- amorphous SiOCN (hydrogen content 11 at.%, cell composition Si₄₀O₄₀N₁₈C₁₀H₁₄), reaction Si-N + HF → Si-F + H-N of one molecule with one Si-N bond, at one 1.72 Å bond picked as typical, with the attacked Si bonded to 2 O and 2 N, and the leaving N to 3 Si at angles of 118° and 118° to the bond, with the molecule beside it, before it reacts: r²SCAN+rVV10 (remark: the glass is a bond-switching model) leaving-group distance d(Si–N_lg) at the attacked Si 1.72 Å, distance between the attacked Si and the F of the molecule 4.23 Å, d(F_molecule–H_transferred) 1.00 Å, interatomic distance between the departing N and the migrating H 3.69 Å
- Si₃₆N₂₂C₂₈H₅₄ model of a-SiCN:H at 39 at% H, reaction Si-N + HF → Si-F + H-N of one molecule with one Si-N bond, at one 1.76 Å bond picked for a low transition state, with the attacked Si bonded to 1 H, 1 N and 2 C, and the leaving N to 3 Si at angles of 106° and 117° to the bond, in the product: r²SCAN+rVV10 (remark: the glass is a bond-switching model) leaving-group distance d(Si–N_lg) at the attacked Si 2.96 Å, distance between the attacked Si and the F of the molecule 1.63 Å, d(F_molecule–H_transferred) 3.02 Å, interatomic distance between the departing N and the migrating H 1.01 Å
- Si₂N₂O glass, reaction Si-N + NH3 → Si-NH2 + H-N of one molecule with one Si-N bond, at one 1.87 Å bond picked for a low product, with the attacked Si bonded to 1 O and 3 N, and the leaving N to 3 Si at angles of 89° and 153° to the bond, with the molecule beside it, before it reacts: r²SCAN+rVV10 (remark: a learned potential made the glass) leaving-group distance d(Si–N_lg) at the attacked Si 1.94 Å, distance between the attacked Si and the N of the molecule 1.94 Å, d(N_molecule–H_transferred) 1.02 Å, interatomic distance between the departing N and the migrating H 2.89 Å
- amorphous SiBCN (hydrogen content 8 at.%, cell composition Si₂₈B₂₄N₅₄C₈H₁₀), reaction Si-N + NH3 → Si-NH2 + H-N of one molecule with one Si-N bond, at one 1.74 Å bond picked as typical, with the attacked Si bonded to 4 N, and the leaving N to 1 B and 2 Si at angles of 116° and 121° to the bond, in the product: r²SCAN+rVV10 (remark: the glass is a bond-switching model; other bonds change too; the attacked bond doesn't fully break) leaving-group distance d(Si–N_lg) at the attacked Si 1.99 Å, distance between the attacked Si and the N of the molecule 1.77 Å, d(N_molecule–H_transferred) 3.58 Å, interatomic distance between the departing N and the migrating H 1.06 Å
- Si-rich hydrogenated amorphous silicon nitride (a-SiN:H, 13 at.% H, Si₅₂N₅₆H₁₆ supercell), reaction Si-N + NH3 → Si-NH2 + H-N of one molecule with one Si-N bond, at one 1.75 Å bond picked for a low transition state, with the attacked Si bonded to 3 N and 1 Si, and the leaving N to 1 H and 2 Si at angles of 109° and 123° to the bond, in the product: r²SCAN+rVV10 (remark: the glass is a bond-switching model; the attacked bond doesn't fully break) leaving-group distance d(Si–N_lg) at the attacked Si 2.09 Å, distance between the attacked Si and the N of the molecule 1.73 Å, d(N_molecule–H_transferred) 2.55 Å, interatomic distance between the departing N and the migrating H 1.02 Å